{"compound": "orthorhombic Na2MgCl4", "space_group": "Pbam", "system": "(100) slab, thickness t = 10.3 Å", "method": "PET-MAD-S 1.6 (machine-learned potential)", "surface energy per unit area [J/m^2]": 0.4}
{"compound": "monoclinic Pt2AuAg", "space_group": "C2/m", "system": "(010) slab, thickness t = 8.4 Å", "method": "WC", "remark": "doubtful: it includes the strain energy of another functional's geometry", "surface energy per unit area [J/m^2]": 2.0}
{"compound": "rhombohedral Pb4SnSe5", "space_group": "R-3m", "system": "(11-20) slab, thickness t = 6.6 Å", "method": "PET-OMAD-S (machine-learned potential)", "surface energy per unit area [J/m^2]": 0.6}
{"compound": "anatase HfO2", "system": "(001) slab, thickness t = 10.5 Å", "method": "DFT (PBEsol)", "surface energy per unit area [J/m^2]": 1.4}
{"compound": "LiF", "space_group": "Fm-3m", "system": "(001) surface, 10.0 Å film", "method": "DFT (PBEsol)", "surface energy per unit area [J/m^2]": 0.4, "experiment": "LiF (Fm-3m): surface energy = 0.34 J/m² (experimental)"}
{"compound": "rhombohedral AgAl", "space_group": "R-3m", "system": "(11-20) slab, thickness t = 8.9 Å", "method": "EAM (force field)", "surface energy per unit area [J/m^2]": 1.1}
{"compound": "CuPt-ordered GaAlAs2", "system": "(11-20) slab, thickness t = 4.0 Å", "method": "PET-OMat-S+D3(BJ) (machine-learned potential)", "surface energy per unit area [J/m^2]": 0.7}
{"compound": "hexagonal Hf3Sb2S3", "space_group": "P-62m", "system": "(10-10) slab, thickness t = 18.8 Å", "method": "DFT (PBEsol)", "surface energy per unit area [J/m^2]": 1.3}
{"compound": "trigonal Cd2Hg2S3Se", "space_group": "P3m1", "system": "(11-20) slab, thickness t = 8.5 Å", "method": "DFT (PBEsol)", "remark": "doubtful: it includes the strain energy of another functional's geometry", "surface energy per unit area [J/m^2]": 0.3}
{"compound": "orthorhombic MgZn3O4", "space_group": "Imm2", "system": "(100) slab, thickness t = 5.2 Å", "method": "SevenNet-0 (machine-learned potential)", "surface energy per unit area [J/m^2]": 1.0}
{"compound": "hexagonal InC", "space_group": "P6_3/mmc", "system": "(0001) slab, thickness t = 12.5 Å", "method": "revPBE+D3(BJ)", "remark": "doubtful: it includes the strain energy of another functional's geometry", "surface energy per unit area [J/m^2]": 0.7}
{"compound": "rock-salt AgCl", "space_group": "Fm-3m", "system": "(110) surface, 3.8 Å film", "method": "r2SCAN+rVV10", "remark": "doubtful: it includes the strain energy of another functional's geometry", "surface energy per unit area [J/m^2]": 0.5}
{"compound": "cubic LaB12", "space_group": "Fm-3m", "system": "(001) slab, thickness t = 3.8 Å", "method": "PET-MAD-S 1.6 (machine-learned potential)", "surface energy per unit area [J/m^2]": 3.0}
{"compound": "B2 ScRh", "system": "(110) slab, thickness t = 9.0 Å", "method": "r2SCAN meta-GGA", "surface energy per unit area [J/m^2]": 1.7}
{"compound": "orthorhombic MnCoB2", "space_group": "Pmn2_1", "system": "(100) slab, thickness t = 9.0 Å", "method": "SevenNet-0 (machine-learned potential)", "surface energy per unit area [J/m^2]": 2.5}
{"compound": "NaAlSi", "space_group": "P4/nmm", "system": "(100) surface, 8.2 Å film", "method": "DFT (PBEsol)", "surface energy per unit area [J/m^2]": 0.7}
{"compound": "rhombohedral NiFe", "space_group": "R-3m", "system": "(11-20) slab, thickness t = 6.3 Å", "method": "MACE-MPA-0 (machine-learned potential)", "surface energy per unit area [J/m^2]": 2.5}
{"compound": "orthorhombic MoB4", "space_group": "Immm", "system": "(110) slab, thickness t = 10.1 Å", "method": "DFT (PBE)", "remark": "doubtful: it includes the strain energy of another functional's geometry", "surface energy per unit area [J/m^2]": 2.0}
{"compound": "tetragonal GeSiO4", "space_group": "P-42_1m", "system": "(001) slab, thickness t = 16.7 Å", "method": "PET-OMat-S (machine-learned potential)", "surface energy per unit area [J/m^2]": 2.3}
{"compound": "rhombohedral CsRbH2", "space_group": "R-3m", "system": "(11-20) slab, thickness t = 10.7 Å", "method": "revTPSS", "remark": "doubtful: it includes the strain energy of another functional's geometry", "surface energy per unit area [J/m^2]": 0.2}
{"compound": "chalcopyrite AgGaS2", "system": "(110) slab, thickness t = 6.1 Å", "method": "DFT (PBE)", "surface energy per unit area [J/m^2]": 0.4}
{"compound": "tetragonal HfZr2N3", "space_group": "I4/mmm", "system": "(001) slab, thickness t = 13.6 Å", "method": "DFT (PBEsol)", "surface energy per unit area [J/m^2]": 1.7}
{"compound": "rhombohedral Zn2AsBr", "space_group": "R3m", "system": "(11-20) slab, thickness t = 4.1 Å", "method": "DFT-LDA", "surface energy per unit area [J/m^2]": 0.3}
{"compound": "rock salt YS", "space_group": "Fm-3m", "system": "(001) slab, thickness t = 5.5 Å", "method": "DFT-LDA", "remark": "doubtful: it includes the strain energy of another functional's geometry", "surface energy per unit area [J/m^2]": 0.8}